Simulation summary

Calculations on O11 P3 V2 (P-1) with HSE06 hybrid DFT yield a calculated band gap of 1.4 eV.
With r2SCAN meta-GGA, we obtain for C3 N2 Ti8 (C2/m) a bulk modulus of 181 GPa.
Calculations on NaAu2Ga4 (Pnma) with r2SCAN meta-GGA yield a plasma frequency of 4.17 eV, a rms Fermi velocity of 7.22 ×10⁵ m/s, a resistivity times mean free path of 21.5 ×10⁻¹⁶ Ω m², a lowest plasma frequency of 3.35 eV, a highest plasma frequency of 5.19 eV and a resistivity times mean free path along best axis of 14.4 ×10⁻¹⁶ Ω m².
With r2SCAN meta-GGA, we obtain for Au1 Ni1 Sn4 (P21/c) a states at the Fermi level of 0.38 per eV per atom.